Calculated properties

Compound; Space group; System; Theory; Remark; Result
hydroxylated α-cristobalite SiO2(101) (single silanols, 4.9 OH/nm²); -; band of the O-H stretch of weakly hydrogen-bonded OH bonded to Si (2 modes per cell) at the reacting site after the step O-H* + SiMe3(NMe2) → O-SiMe3* + HNMe2, simulation cell of 1.6 nm²; HSE06-D3(BJ); the product may have lower forms; mean bond distance of the stretching bonds 0.960 Å
monoclinic HfO2; P21/c; Ca on Hf's site, charge -1, spin 1/2, about C1 symmetry, nucleus: Hf with 7 O at 2.04 to 2.20 Å, 2.09 Å from the atom with the most spin; r²SCAN on HSE06 geometries; "this charge is never the stable one; the isotropic part lacks core polarization"; "isotropic hyperfine coupling constant of ¹⁷⁷Hf -21.0 MHz; ¹⁷⁷Hf anisotropic hyperfine parameter b (A∥ = a + 2b) -0.70 MHz"